First-principles data

PBEsol predicts that Si: the Si(001) surface with 2 Ge and 3 H added, structure 4d82d3 has an energy change from the start of -0.87 eV.